With HSE06, we obtain for Ba2Ag2F7 [C2/m] a theoretical least direct gap of 0.84 eV.
Calculations on PbZr3O8 [I-42m] with HSE06 yield a theoretical least direct gap of 3.67 eV, a theoretical band gap with spin-orbit coupling of 3.61 eV and a theoretical least direct gap with spin-orbit coupling of 3.70 eV.
With HSE06, we obtain for Rh2MoO6 [P4_2/mnm] a theoretical least direct gap of 0.75 eV, a theoretical band gap with spin-orbit coupling of 0.63 eV and a theoretical least direct gap with spin-orbit coupling of 0.71 eV.
With HSE06, we obtain for Li2PuI6 [P-31m] a theoretical least direct gap of 1.41 eV.
With GW (G0W0 from r²SCAN), we obtain for BaLa2ZnS5 [I4/mcm] a theoretical least direct gap of 2.70 eV, a quasiparticle weight at valence top of 0.77, a quasiparticle weight at conduction bottom of 0.79, a theoretical band gap with spin-orbit coupling of 2.70 eV and a theoretical least direct gap with spin-orbit coupling of 2.70 eV.
With r2SCAN, we obtain for Na5BrCl4 [R-3m] a theoretical least direct gap of 5.05 eV.
Calculations on Rb2Na2SiO4 [Pbca] with HSE06 yield a theoretical least direct gap of 4.81 eV and a theoretical band gap with spin-orbit coupling of 4.81 eV.
Calculations on TlPuO2(CO3) [P63/mmc] with r²SCAN+U yield a theoretical least direct gap of 2.86 eV and a theoretical band gap with spin-orbit coupling of 2.39 eV.
With HSE06, we obtain for BaEuCl2F2 [P4mm] a theoretical least direct gap of 3.22 eV.
Calculations on scheelite-type SmAsO4 with HSE06 (remark: 4f levels left out) yield a theoretical least direct gap of 6.17 eV.
With r²SCAN+U, we obtain for Ca2La2CuTi3O12 [P4/mmm] a theoretical least direct gap of 2.18 eV.
Calculations on NaSrMnBr5 [C2/c] with HSE06 yield a theoretical least direct gap of 4.91 eV.